Relaxed structures from a DFT study of interstitial N near the interface of amorphous HfO2 on amorphous In3GaZn2O8

They can include metastable forms and reference structures, such as a clean host or a free molecule. Learned potentials proposed many of the starting structures, and made any amorphous part.

A periodic cell (Ga10Hf40In30NO160Zn20, charge -1), relaxed in r2SCAN:
261
Lattice="11 0 0 0 11 0 0 0 26.6804" pbc="T T T"
O 7.837 0.919 0.127
In 1.715 9.237 0.243
O 4.39 5.718 0.313
O 4.626 0.27 0.692
O 3.506 8.278 0.715
Ga 0.773 4.067 0.779
O 10.475 5.446 0.945
O 6.545 9.401 0.872
In 9.618 1.746 0.97
O 0.274 7.794 1.045
Zn 4.937 2.106 1.085
O 7.012 5.219 1.486
Zn 6.846 7.218 1.662
Zn 7.109 0.454 1.936
O 0.525 2.574 1.927
In 9.818 9.314 1.902
In 1.927 0.964 2.018
O 1.911 5.035 2.003
In 4.702 9.568 2.012
O 0.82 10.198 1.95
In 3.64 6.485 2.079
Ga 0.659 6.446 2.337
O 8.677 7.516 2.339
In 8.89 5.203 2.359
O 9.085 0.227 2.477
O 3.486 2.276 2.457
Zn 5.939 4.148 2.63
O 6.223 2.262 2.668
O 9.079 3.103 2.779
O 5.279 7.628 2.862
O 3.157 10.5 3.14
O 2.058 7.373 3.173
Zn 2.943 3.855 3.388
O 5.934 10.688 3.398
O 4.53 5.044 3.527
Zn 4.464 1.034 3.748
O 10.543 5.791 3.679
In 1.62 9.25 3.836
Zn 7.698 2.324 3.976
In 10.939 3.427 3.991
O 10.414 9.122 4.008
O 0.661 1.315 4.249
O 7.825 5.54 4.236
In 9.951 0.138 4.532
In 9.149 7.385 4.532
In 5.69 6.572 4.735
O 1.815 3.827 4.941
O 8.021 0.659 5.004
O 7.204 8.029 5.047
In 6.652 9.94 5.285
O 3.59 1.414 5.407
O 7.03 3.037 5.694
O 9.761 3.648 5.673
Ga 8.042 4.61 5.85
O 3.798 6.87 5.786
O 1.875 9.14 5.89
In 1.589 1.399 6.164
In 2.59 5.22 6.307
O 4.737 9.71 6.29
O 6.246 5.422 6.375
O 10.733 0.097 6.522
O 9.85 7.927 6.461
Ga 3.406 8.436 6.652
Ga 4.258 0.428 6.818
Zn 5.461 3.538 6.878
Zn 0.242 9.185 6.932
In 7.627 1.41 7.01
O 7.432 10.338 7.209
O 5.558 1.543 7.435
O 8.741 5.328 7.451
O 0.97 5.575 7.493
O 3.782 4.144 7.561
In 10.522 4.016 7.68
O 2.717 0.386 7.793
O 0.865 2.349 7.917
Ga 9.105 7.092 7.873
O 9.085 2.318 8.115
Zn 6.473 5.997 8.162
O 3.019 8.102 8.468
In 10.38 0.601 8.556
O 7.528 7.578 8.738
O 6.352 4.018 8.811
O 0.53 9.737 8.847
Zn 1.371 6.7 9.023
In 7.035 9.687 9.105
O 10.347 7.042 9.245
Zn 5.409 1.295 9.43
Zn 2.109 2.088 9.378
In 2.638 9.98 9.428
In 4.365 4.437 9.596
O 4.905 10.381 9.6
O 7.281 1.149 9.712
O 9.085 10.038 9.72
In 8.029 3.337 9.783
O 10.038 4.258 9.805
O 5.35 6.376 9.763
O 3.995 2.435 9.908
O 2.689 5.656 10.187
Ga 10.512 8.791 10.255
O 10.456 1.239 10.512
In 3.766 7.389 10.617
O 2.283 0.536 10.718
O 1.256 7.887 10.727
Ga 9.787 5.931 10.773
In 6.996 7.069 11.049
O 6.575 9.088 11.127
In 8.573 0.561 11.248
O 1.658 3.033 11.173
O 7.998 5.266 11.169
O 9.15 7.679 11.331
In 10.622 3.067 11.637
O 3.46 9.159 11.583
Ga 5.095 10.133 11.582
O 8.505 2.691 11.786
Zn 0.766 0.394 11.861
In 3.56 1.958 11.949
O 4.061 4.099 12.073
In 2.052 4.871 12.074
O 10.835 9.694 12.056
O 5.418 0.9 12.219
O 10.872 5.269 12.162
O 5.255 6.83 12.454
In 1.39 8.35 12.775
Zn 8.11 4.25 12.918
O 8.05 10.665 13.008
In 9.146 8.797 13.113
O 10.814 1.509 13.161
Ga 4.993 5.167 13.212
O 2.27 6.493 13.427
O 2.607 0.997 13.553
O 5.198 9.862 13.648
O 6.422 4.174 13.745
O 1.227 3.906 13.922
O 10.702 7.574 13.916
Zn 5.83 8.034 13.94
O 7.686 7.64 13.972
Hf 6.373 0.426 14.198
O 9.286 4.635 14.394
Hf 0.092 5.658 14.38
Zn 3.393 10.388 14.354
Zn 9.812 0.723 14.717
Hf 1.202 2.049 14.693
O 2.278 8.787 14.682
O 4.349 5.327 14.967
O 5.235 1.961 15.051
O 8.093 0.435 15.369
Hf 3.133 6.98 15.372
O 0.516 10.953 15.369
Zn 8.324 6.726 15.506
O 10.455 2.426 15.688
Hf 5.864 3.926 15.726
O 4.907 7.987 15.652
O 1.542 5.843 15.934
O 2.503 2.425 16.208
O 10.047 5.995 16.249
O 5.86 10.79 16.153
O 7.534 2.823 16.328
O 3.143 10.772 16.293
Hf 9.297 3.911 16.409
O 7.001 5.465 16.356
Hf 1.401 9.755 16.663
Hf 4.38 1.262 16.831
O 7.67 7.969 16.982
Hf 5.834 8.946 17.171
Hf 7.82 0.942 17.303
O 4.748 3.428 17.32
O 2.535 7.851 17.285
O 10.842 8.322 17.345
O 0.134 4.12 17.605
O 9.519 10.716 17.613
Hf 0.673 6.456 17.689
Hf 2.014 3.341 17.9
O 8.642 4.651 18.207
O 5.983 1.3 18.316
O 9.235 2.078 18.282
Hf 7.112 6.04 18.328
Hf 9.068 8.837 18.282
O 5.35 7.408 18.414
O 4.53 9.907 18.52
O 7.252 10.044 18.468
O 1.332 10.695 18.454
O 3.398 1.933 18.667
O 2.218 5.178 18.726
O 0.91 2.149 19.105
Hf 10.509 0.571 19.222
Hf 10.054 3.674 19.443
O 6.013 4.856 19.361
O 8.412 7.201 19.429
Hf 3.631 8.158 19.373
Hf 5.282 3.031 19.455
O 10.712 5.873 19.503
O 1.521 7.716 19.705
O 10.073 9.508 19.918
Hf 5.926 10.709 20.009
Hf 2.543 0.693 20.068
O 6.846 2.485 20.548
Hf 1.567 5.781 20.638
O 3.655 6.569 20.63
O 4.551 1.036 20.729
O 9.861 1.945 20.726
O 8.724 4.507 20.744
O 2.765 9.723 20.71
O 5.127 9.053 20.938
O 0.695 0.213 20.97
O 0.51 4.002 21.028
Hf 9.359 6.348 21.12
O 4.335 3.692 21.163
Hf 0.735 9.114 21.171
O 7.439 10.664 21.261
O 2.331 1.948 21.705
O 0.16 7.015 21.87
Hf 7.484 3.541 22.046
O 8.061 7.605 21.99
Hf 0.355 2.15 22.084
Hf 4.453 5.523 22.215
O 6.466 5.287 22.475
O 2.286 5.595 22.53
Hf 3.961 9.185 22.624
Hf 8.198 9.496 22.579
O 10.247 9.574 22.628
Hf 4.155 2.169 22.682
O 1.986 8.635 22.814
O 8.966 5.4 23.073
O 4.205 0.095 23.173
O 6.179 2.347 23.298
O 4.455 7.312 23.31
O 8.829 2.659 23.353
O 0.59 0.649 23.709
O 4.099 4.111 23.66
O 0.403 3.237 23.824
Hf 1.464 6.887 23.782
Hf 7.521 6.709 23.866
O 6.7 8.798 23.884
O 8.532 10.894 24.239
O 8.989 8.189 24.504
O 3.19 1.915 24.591
Hf 9.676 4.208 24.616
Hf 10.467 10.187 24.612
Hf 7.448 1.705 24.759
O 0.02 5.94 24.836
O 3.786 9.248 24.933
O 5.962 6.056 25.03
O 6.089 0.193 25.142
O 2.811 6.283 25.145
O 0.633 8.554 25.201
Hf 4.075 0.19 25.348
Hf 1.097 1.876 25.274
O 8.025 3.41 25.618
Hf 3.752 4.306 25.607
O 8.54 5.903 25.598
Hf 4.521 7.402 25.564
Hf 7.422 9.671 25.694
O 10.691 0.589 26.109
Hf 10.02 7.212 26.069
O 10.578 3.14 26.235
O 5.3 3.215 26.283
O 2.122 3.469 26.343
Zn 6.752 4.731 26.298
O 2.207 0.297 26.427
O 9.318 9.282 26.564
N 6.397 8.103 26.656

A periodic cell (Ga10Hf40In30NO160Zn20, charge +2, net moment 1 μB), relaxed in r2SCAN:
261
Lattice="11 0 0 0 11 0 0 0 26.6804" pbc="T T T"
O 5.845 8.506 0.021
In 1.621 9.268 0.228
O 4.97 0.173 0.539
Ga 0.85 4.148 0.73
O 4.669 5.731 0.662
O 3.337 8.212 0.716
In 9.509 1.88 0.826
O 10.508 5.448 0.951
Zn 5.198 2.044 1.13
N 5.944 5.947 1.113
O 0.182 7.898 1.154
O 6.615 4.794 1.325
O 8.642 7.202 1.47
O 7.517 9.676 1.507
Zn 6.821 7.775 1.687
In 9.657 9.489 1.727
In 1.917 1.032 1.942
O 0.659 2.699 1.931
O 1.922 5.21 1.943
In 4.689 9.617 1.888
O 0.702 10.303 1.852
In 8.727 5.273 2.282
In 3.505 6.654 2.301
O 3.607 2.248 2.409
Ga 0.555 6.508 2.394
Zn 7.228 0.382 2.46
O 9.239 0.505 2.467
O 9.112 3.248 2.502
O 6.419 2.222 2.685
O 5.175 7.811 2.931
O 3.078 10.518 2.946
Zn 2.93 3.853 3.235
Zn 5.951 3.977 3.234
O 1.869 7.428 3.353
O 5.731 10.644 3.54
O 4.457 5.1 3.584
O 10.274 5.989 3.662
In 1.476 9.394 3.715
Zn 4.296 0.949 3.827
O 10.236 9.169 3.843
In 10.956 3.308 3.889
Zn 7.992 2.458 4.018
O 7.406 5.256 3.977
O 0.702 1.235 4.247
In 9.916 0.167 4.537
O 1.742 4.005 4.73
In 5.648 6.635 4.714
In 9.331 7.495 4.746
O 7.332 8.016 4.741
O 7.95 0.64 4.92
O 9.462 3.39 5.305
In 6.61 9.862 5.299
O 3.505 1.352 5.494
O 6.854 3.065 5.672
O 3.724 6.934 5.669
Ga 7.907 4.626 5.755
O 1.824 9.415 5.766
In 1.538 1.12 6.227
In 2.555 5.243 6.203
O 4.726 9.669 6.331
O 6.324 5.607 6.373
O 10.625 0.065 6.527
Ga 3.284 8.493 6.524
O 9.887 8.056 6.619
Ga 4.24 0.38 6.9
In 7.562 1.407 6.935
Zn 5.408 3.519 6.929
Zn 0.348 9.225 7.043
O 8.974 5.361 7.099
O 7.413 10.315 7.179
O 5.527 1.529 7.465
O 3.797 4.287 7.517
O 0.959 5.497 7.453
In 10.531 3.954 7.671
O 2.713 0.292 7.902
O 0.829 2.266 7.892
Ga 9.14 7.019 7.912
O 9.029 2.354 8.017
Zn 6.27 6.081 8.196
O 2.745 8.105 8.242
In 10.259 0.593 8.557
O 7.539 7.495 8.733
O 6.314 4.106 8.786
O 0.474 9.802 8.904
Zn 1.435 6.7 8.966
In 7.004 9.622 9.078
Zn 2.109 1.937 9.347
O 10.393 6.997 9.268
Zn 5.387 1.265 9.461
In 2.614 9.789 9.543
In 4.285 4.459 9.591
O 4.952 10.338 9.596
O 7.273 1.219 9.686
O 9.016 10.024 9.714
In 7.961 3.336 9.771
O 9.968 4.249 9.758
O 3.97 2.435 9.883
O 5.239 6.439 9.851
O 2.618 5.654 10.234
Ga 10.487 8.795 10.26
O 10.391 1.212 10.507
O 2.296 0.461 10.746
O 1.305 8.018 10.716
Ga 9.773 5.906 10.777
In 6.985 7.047 11.036
In 3.726 7.19 11.145
In 8.492 0.549 11.242
O 1.627 2.964 11.172
O 7.981 5.249 11.181
O 6.637 9.076 11.159
O 9.154 7.658 11.325
In 10.58 3.033 11.584
O 3.516 9.157 11.617
Ga 5.14 10.102 11.58
Zn 0.731 0.388 11.824
O 8.476 2.679 11.779
In 3.551 1.905 11.932
O 4.049 4.078 12.073
In 2.012 4.785 12.103
O 10.78 9.701 12.081
O 5.43 0.87 12.221
O 10.847 5.223 12.164
O 5.378 6.771 12.569
In 1.338 8.372 12.797
Zn 8.059 4.209 12.912
O 8.045 10.681 13.031
In 9.117 8.788 13.103
O 10.838 1.518 13.155
O 2.581 6.599 13.19
Ga 4.983 5.093 13.256
O 2.644 1.005 13.607
O 5.209 9.836 13.684
O 6.4 4.095 13.795
O 10.709 7.508 13.872
O 1.241 3.945 13.962
Zn 5.866 8.032 14.048
O 7.719 7.682 14.075
Hf 6.376 0.393 14.22
O 9.208 4.599 14.414
Hf 10.981 5.598 14.376
Zn 3.395 10.363 14.371
Zn 9.802 0.736 14.669
Hf 1.205 2.046 14.693
O 2.237 8.774 14.705
O 4.332 5.291 15.001
O 5.227 1.925 15.091
Hf 3.165 6.98 15.333
O 8.115 0.394 15.39
O 0.525 10.98 15.39
Zn 8.293 6.715 15.578
O 10.445 2.431 15.675
O 4.897 7.988 15.737
Hf 5.848 3.893 15.762
O 1.502 5.933 15.835
O 2.489 2.375 16.244
O 5.872 10.738 16.193
O 10.01 5.947 16.264
O 7.513 2.785 16.361
Hf 9.263 3.866 16.426
O 6.99 5.424 16.4
O 3.166 10.679 16.356
Hf 1.356 9.741 16.658
Hf 4.368 1.209 16.824
O 7.66 7.928 17.078
Hf 7.854 0.901 17.304
O 2.535 7.807 17.317
O 10.842 8.263 17.343
Hf 5.86 8.947 17.288
O 4.691 3.432 17.368
O 0.166 4.114 17.599
Hf 0.635 6.374 17.654
O 9.574 10.665 17.655
Hf 2.038 3.291 17.938
O 8.664 4.629 18.232
O 5.982 1.281 18.279
O 9.249 2.043 18.297
Hf 9.1 8.795 18.331
Hf 7.104 5.997 18.373
O 5.316 7.306 18.42
O 7.298 10.057 18.517
O 1.394 10.607 18.504
O 3.402 1.851 18.681
O 2.207 5.186 18.732
O 4.626 9.794 18.767
O 0.898 2.09 19.087
Hf 3.511 8.065 19.183
Hf 10.524 0.509 19.279
Hf 5.242 2.972 19.4
Hf 10.091 3.65 19.435
O 6.121 4.735 19.462
O 10.695 5.856 19.537
O 8.364 7.174 19.502
O 1.474 7.704 19.779
O 10.155 9.395 19.942
Hf 2.624 0.542 20.065
Hf 6.253 10.974 20.151
O 6.823 2.207 20.485
O 3.689 6.633 20.612
O 9.911 1.927 20.733
Hf 1.54 5.765 20.658
O 4.576 1.036 20.756
O 8.758 4.463 20.764
O 2.97 9.58 20.779
O 0.76 0.102 21.013
O 0.559 3.976 21.026
O 4.304 3.7 21.083
O 7.989 10.829 21.076
Hf 9.321 6.339 21.162
Hf 0.725 9.018 21.255
O 2.346 1.914 21.619
O 5.833 9.59 21.695
Hf 7.47 3.414 21.908
O 0.136 6.94 21.945
Hf 0.408 2.109 22.049
Hf 4.441 5.524 22.119
O 7.997 7.589 22.095
O 6.435 5.151 22.415
Hf 7.932 9.547 22.549
Hf 4.129 2.165 22.6
O 2.338 5.667 22.553
Hf 4.013 9.224 22.631
O 10.086 9.359 22.741
O 2.001 8.547 22.877
O 8.916 5.414 23.086
O 3.974 0.138 23.177
O 6.165 2.312 23.199
O 8.805 2.658 23.258
O 4.782 7.346 23.282
O 4.058 4.076 23.531
O 0.61 0.653 23.705
O 0.42 3.23 23.783
Hf 7.269 6.553 23.78
Hf 1.424 6.859 23.872
O 8.506 10.878 24.161
O 7.167 8.546 24.347
Hf 9.739 4.196 24.509
Hf 7.486 1.647 24.635
O 3.234 2.016 24.612
Hf 10.433 10.212 24.562
O 3.801 9.246 24.837
O 6.073 0.137 24.872
O 10.954 5.912 24.923
O 5.717 5.785 25.053
O 2.895 6.246 25.223
O 0.559 8.504 25.213
Hf 4.087 0.226 25.286
Hf 1.122 1.894 25.278
Hf 3.86 4.186 25.448
O 8.377 6.062 25.495
Hf 4.524 7.469 25.523
O 8.207 3.325 25.608
Zn 6.813 4.492 26.026
O 10.712 0.589 26.114
O 9.235 9.11 26.15
Hf 7.253 9.885 26.056
O 5.34 3.057 26.163
O 10.669 3.171 26.201
O 2.19 3.528 26.309
Hf 9.935 7.086 26.327
O 2.3 0.332 26.445
O 7.85 0.883 26.585

A periodic cell (Ga10Hf40In30NO160Zn20, net moment 1 μB), relaxed in r2SCAN:
261
Lattice="11 0 0 0 11 0 0 0 26.6804" pbc="T T T"
N 6.433 8.14 0.061
O 7.827 0.903 0.165
In 1.731 9.251 0.234
O 4.381 5.649 0.272
O 4.53 0.204 0.668
O 3.522 8.255 0.681
O 6.437 9.348 0.732
Ga 0.791 4.067 0.782
O 10.489 5.465 0.945
In 9.61 1.776 0.959
Zn 4.859 2.036 1.08
O 0.277 7.826 1.055
O 6.994 5.248 1.482
Zn 6.805 7.195 1.813
In 9.856 9.342 1.902
O 0.877 10.233 1.946
Zn 7.148 0.509 1.99
O 0.489 2.636 1.995
O 1.921 5.045 1.99
In 3.639 6.467 2.023
In 4.603 9.59 2.059
In 8.887 5.219 2.34
Ga 0.662 6.453 2.322
O 8.653 7.545 2.329
In 1.802 1.024 2.434
O 9.124 0.249 2.498
O 3.46 2.27 2.493
Zn 5.929 4.125 2.587
O 6.17 2.241 2.704
O 9.029 3.125 2.768
O 5.229 7.661 2.866
O 2.077 7.362 3.149
O 3.147 10.501 3.287
Zn 2.954 3.894 3.397
O 5.945 10.666 3.356
O 4.547 5.062 3.493
O 10.539 5.81 3.669
Zn 4.537 1.089 3.783
In 1.616 9.19 3.886
Zn 7.694 2.364 4.003
In 10.91 3.505 4.008
O 10.419 9.123 4.002
O 7.829 5.551 4.232
O 0.646 1.321 4.289
In 9.13 7.391 4.535
In 9.921 0.125 4.573
In 5.652 6.572 4.753
O 1.805 3.851 4.932
O 7.988 0.671 5.002
O 7.172 8.035 4.999
In 6.635 9.942 5.291
O 3.587 1.432 5.415
O 7.014 3.048 5.71
O 9.737 3.649 5.679
O 3.776 6.871 5.79
Ga 8.02 4.628 5.86
O 1.851 9.099 5.929
In 1.591 1.395 6.21
In 2.572 5.222 6.332
O 4.724 9.708 6.284
O 6.237 5.434 6.38
O 10.731 0.098 6.531
O 9.817 7.948 6.458
Ga 3.402 8.431 6.682
Ga 4.251 0.425 6.825
Zn 5.447 3.539 6.899
In 7.61 1.413 7.032
Zn 0.226 9.177 6.969
O 7.427 10.337 7.205
O 5.544 1.543 7.441
O 8.733 5.337 7.452
O 0.947 5.585 7.499
O 3.772 4.151 7.574
In 10.507 4.022 7.695
O 2.708 0.365 7.79
O 0.859 2.359 7.932
Ga 9.092 7.1 7.879
O 9.081 2.324 8.114
Zn 6.46 6 8.177
O 3.019 8.1 8.488
In 10.363 0.603 8.572
O 7.513 7.584 8.736
O 6.344 4.019 8.809
O 0.521 9.746 8.859
Zn 1.362 6.702 9.04
In 7.023 9.687 9.107
O 10.338 7.052 9.244
Zn 5.399 1.297 9.445
Zn 2.087 2.103 9.407
In 2.631 9.976 9.45
In 4.359 4.439 9.615
O 4.899 10.384 9.596
O 7.276 1.157 9.698
O 9.074 10.044 9.719
In 8.02 3.346 9.79
O 10.03 4.265 9.81
O 5.346 6.374 9.775
O 3.983 2.436 9.91
O 2.679 5.661 10.193
Ga 10.502 8.797 10.266
O 10.446 1.248 10.521
In 3.764 7.385 10.64
O 2.273 0.543 10.723
O 1.243 7.896 10.734
Ga 9.781 5.939 10.777
In 6.991 7.074 11.063
O 6.566 9.09 11.127
In 8.559 0.569 11.248
O 1.648 3.039 11.185
O 7.993 5.272 11.168
O 9.144 7.687 11.333
In 10.611 3.075 11.649
O 3.451 9.167 11.581
Ga 5.089 10.136 11.584
O 8.492 2.695 11.788
Zn 0.759 0.401 11.87
In 3.559 1.962 11.957
O 4.058 4.105 12.069
In 2.046 4.876 12.081
O 10.826 9.702 12.063
O 5.418 0.905 12.21
O 10.865 5.275 12.165
O 5.244 6.836 12.456
In 1.382 8.358 12.782
Zn 8.106 4.258 12.918
O 8.039 10.667 13.002
In 9.141 8.804 13.118
O 10.81 1.519 13.166
Ga 4.987 5.171 13.213
O 2.277 6.504 13.423
O 2.604 1.001 13.555
O 5.193 9.868 13.643
O 6.418 4.179 13.741
O 1.225 3.916 13.926
O 10.697 7.581 13.92
Zn 5.829 8.042 13.937
O 7.681 7.633 13.958
Hf 6.376 0.427 14.194
O 9.28 4.643 14.395
Hf 0.087 5.664 14.381
Zn 3.391 10.391 14.354
Zn 9.813 0.731 14.718
Hf 1.202 2.057 14.695
O 2.273 8.791 14.691
O 5.237 1.962 15.045
O 4.349 5.326 14.97
O 8.099 0.421 15.367
Hf 3.139 6.982 15.369
O 0.521 10.964 15.369
Zn 8.321 6.723 15.496
O 4.911 7.99 15.647
O 10.455 2.431 15.69
Hf 5.869 3.923 15.719
O 1.543 5.855 15.929
O 5.863 10.789 16.147
O 2.511 2.429 16.205
O 7.539 2.816 16.322
O 10.046 5.996 16.253
O 3.146 10.773 16.294
Hf 9.295 3.914 16.407
O 7.011 5.457 16.356
Hf 1.4 9.76 16.653
Hf 4.386 1.259 16.824
O 7.681 7.967 16.975
Hf 5.849 8.946 17.162
Hf 7.832 0.936 17.298
O 4.761 3.429 17.321
O 2.555 7.851 17.296
O 10.853 8.321 17.338
O 0.139 4.119 17.603
O 9.536 10.711 17.614
Hf 0.671 6.453 17.68
Hf 2.019 3.335 17.898
O 8.642 4.641 18.213
O 5.995 1.296 18.308
O 9.24 2.069 18.288
Hf 7.113 6.037 18.325
Hf 9.078 8.832 18.274
O 5.358 7.405 18.4
O 4.544 9.905 18.517
O 7.267 10.042 18.459
O 1.342 10.688 18.456
O 3.406 1.928 18.661
O 2.226 5.176 18.713
O 0.914 2.144 19.104
Hf 10.518 0.564 19.225
Hf 3.623 8.156 19.326
Hf 5.297 3.026 19.433
Hf 10.062 3.665 19.436
O 6.02 4.861 19.379
O 8.419 7.194 19.422
O 10.717 5.87 19.498
O 1.515 7.711 19.696
O 10.08 9.495 19.924
Hf 5.948 10.707 20.002
Hf 2.56 0.68 20.059
O 6.853 2.477 20.546
Hf 1.581 5.775 20.616
O 3.663 6.581 20.603
O 4.569 1.032 20.722
O 9.87 1.942 20.734
O 2.788 9.706 20.695
O 8.745 4.501 20.751
O 5.171 9.061 20.945
O 0.715 0.205 20.965
O 0.524 4.005 21.019
O 4.329 3.678 21.13
Hf 9.374 6.343 21.101
Hf 0.761 9.111 21.156
O 7.481 10.678 21.24
O 2.347 1.941 21.699
O 0.173 7.005 21.874
Hf 7.503 3.529 22.035
O 8.084 7.607 21.979
Hf 0.375 2.16 22.073
Hf 4.479 5.509 22.153
O 6.489 5.277 22.456
O 2.311 5.588 22.503
Hf 8.238 9.501 22.543
Hf 4.174 2.171 22.649
Hf 4 9.153 22.608
O 10.279 9.564 22.63
O 2.016 8.618 22.81
O 4.18 0.088 23.149
O 8.988 5.407 23.081
O 6.194 2.345 23.303
O 4.496 7.263 23.283
O 8.827 2.671 23.378
O 4.138 4.116 23.622
O 0.574 0.675 23.676
Hf 1.441 6.866 23.734
O 0.415 3.24 23.83
Hf 7.538 6.703 23.841
O 6.721 8.82 23.855
O 8.568 10.907 24.234
O 8.979 8.206 24.511
O 3.253 1.975 24.599
Hf 9.696 4.208 24.622
Hf 10.525 10.205 24.592
Hf 7.452 1.729 24.771
O 0.026 5.929 24.84
O 3.935 9.189 24.881
O 5.995 6.05 25.027
O 6.119 0.196 25.139
O 2.811 6.236 25.099
O 0.624 8.529 25.191
Hf 4.077 0.159 25.276
Hf 1.116 1.854 25.274
Hf 4.473 7.298 25.492
Hf 3.769 4.191 25.565
O 8.542 5.926 25.607
Hf 7.474 9.697 25.605
O 8.056 3.408 25.669
O 2.161 0.12 26.07
O 10.673 0.607 26.113
Hf 10.037 7.221 26.064
O 10.606 3.147 26.25
O 5.33 3.158 26.302
Zn 6.756 4.727 26.294
O 2.141 3.412 26.377
O 9.283 9.268 26.593
